Simulation summary

Formula	Symmetry	Case	Functional	Remark	WF [eV]
Ge2 La1 Li1(001)	Pnma, orthorhombic	21.5 Å thick layer	HSE06	doubtful: this k-mesh is coarse for a metal	3.50
Au1 Pt5(110)	P4/mmm, tetragonal	3.9 Å thick layer	r²SCAN	-	5.75
Cu1 La2 Mg4 Pt1(010)	Amm2, orthorhombic	8.7 Å thick layer	r2SCAN+SOC	-	3.23
Rh5 Ti1(100)	Cmmm, orthorhombic	5.7 Å thick layer	PBEsol	-	4.79
As4 Nb5 Pd4(110)	I4/m, tetragonal	14.8 Å thick layer	PBEsol	-	4.27
In1 Mg2 Rh3(010)	Cmmm, orthorhombic	13.2 Å thick layer	BEEF-vdW	-	4.48
Ag1 Pd1 Sc2(110)	Fm-3m, cubic	7.0 Å thick layer	r2SCAN+rVV10+SOC	-	3.60
Sc2NiGa	-	(110) film, about 9 Å thick (on the ordered crystal's own axes), with Co for the outermost Ni	PBEsol	-	3.77
Cu1 Ir1	-	slab cut parallel to the (100) plane, around 11 Å thick, {111} surface in the parent cubic setting, substitutional Ag on the outermost Cu sites	TASK	-	4.80
Mo1 Pd2(100)	Cmcm, orthorhombic	12.3 Å thick layer	vdW-DF3-opt1	-	5.29
Zr6CO2	P-31m	(10-10) surface, 19.5 Å film	HSE06	-	3.02
Ga4 Rh5 Ta1(110)	P4/mmm, tetragonal	4.1 Å thick layer	PBEsol	-	4.67